Calculated properties

Calculations on a neutral Pb vacancy defect (Vac(Pb)) in TaPbS₂ [P6₃/mmc] (32-atom supercell) with LAK (remark: doubtful) yield an electronic DOS in a window of about ±0.4 eV centered on the Fermi energy of 0.357 states/eV per atom.
Calculations on B substituting for C in Zr2CSn MAX phase [P63/mmc] (1 in 8) with PBEsol yield an electronic DOS in a window of about ±0.4 eV centered on the Fermi energy of 0.355 states/eV per atom.
Calculations on a Fe dopant on a Ni site (Fe(Ni)) in Pt₂PdNiSi₄ [Pm] (1 out of 4) with r2SCAN yield an electronic DOS in a window of about ±0.4 eV centered on the Fermi energy of 0.261 states/eV per atom.
With PBE, we obtain for a S dopant on a P site (S(P)) (next to 1 Ge, 2 Mg and 1 Zn) in Mg₂ZnSi₂GeP₆ [Cm] (doped with 5.56% sulfur) an electronic DOS in a window of about ±0.4 eV centered on the Fermi energy of 0.212 states/eV per atom.